First-principles data

Task: estimate the transition-state theory on r²SCAN+rVV10 result for the reaction [C2H3O2]* + HfCl4 → Cl* + [C2H3O2]HfCl3 at a full inhibitor layer of acetic acid (bound by AcOH + NH2* → C2H3O2* + NH3; 4.3 per nm²) on NH₂/NH-terminated amorphous Si₃N₄ (4.3 NH₂/nm², 4.3 NH/nm²) (at a gas pressure of 10 Pa, in a 1.16 nm² simulation cell) (remark: not checked against measurements; its edge-sharing tetrahedra may be unusually reactive; one patch of a glass that a learned potential made; the slab has a lower form; with estimated vibrations).
Answer: log10(r_net / s⁻¹) per site at 150 °C, competing reactions neglected -21.0, log10(r_net / s⁻¹) per site at 250 °C, competing reactions neglected -14.5 and log10(r_net / s⁻¹) per site at 350 °C, competing reactions neglected -10.1

Q: What does transition-state theory on r²SCAN+rVV10 give for the reaction HfCl4 → HfCl3* + Cl* at a full inhibitor layer of pivalic acid (bound by tBuCOOH → C5H9O2* + ½ H2; 3.8 per nm²), less one molecule per cell, on clean Ru(0001) surface (at a gas pressure of 10 Pa, in a 1.57 nm² simulation cell) (remark: not checked against measurements; from a constrained structure, not a true saddle; the inhibitors move aside, over an unknown barrier; the rate leaves out the wait in a deeper state, so may be far too fast; the top may be a constrained point on the way into the layer; with estimated vibrations)?
A: The log10(r_net / s⁻¹) per site at 150 °C, competing reactions neglected is -0.5, the log10(r_net / s⁻¹) per site at 250 °C, competing reactions neglected is -0.3 and the log10(r_net / s⁻¹) per site at 350 °C, competing reactions neglected is -0.2.

Task: estimate the transition-state theory on r²SCAN+rVV10 result for the reaction O-[C4H12NSi]* + Hf(NO3)4 → O-Hf(NO3)3* + [C4H12NSi]NO3 at a full inhibitor layer of bis(dimethylamino)dimethylsilane (bound by SiMe2(NMe2)2 + H* → SiC4H12N* + C2H7N; 2.1 per nm²), less one molecule per cell, on non-crystalline SiO₂ with 4.1 surface OH groups per square nanometer (at a gas pressure of 10 Pa, in a 1.45 nm² simulation cell) (remark: not checked against measurements; one patch of a glass that a learned potential made; the reference layer relaxed to a lower form; the slab has a lower form; with estimated vibrations).
Answer: log10(r_net / s⁻¹) per site at 150 °C, competing reactions neglected -16.1, log10(r_net / s⁻¹) per site at 250 °C, competing reactions neglected -13.5 and log10(r_net / s⁻¹) per site at 350 °C, competing reactions neglected -11.8

Task: estimate the transition-state theory on rev-vdW-DF2//r²SCAN+rVV10 result for the reaction BuCN → C5H8N* + H* (by C-H scission, with the H going to the surface's N; BuCN = pentanenitrile) on clean (100)-oriented TiN surface (at a gas pressure of 10 Pa, in a 1.16 nm² simulation cell) (remark: this method missed its lab check on sticking probabilities; the product can fall back, so it assumes a further step that takes 1 s; with estimated vibrations).
Answer: log10(r_net / s⁻¹) per site at 150 °C, competing reactions neglected -11.0, log10(r_net / s⁻¹) per site at 250 °C, competing reactions neglected -11.7, log10(r_net / s⁻¹) per site at 350 °C, competing reactions neglected -12.1 and log10(r_net / s⁻¹) per site at 450 °C, competing reactions neglected -12.4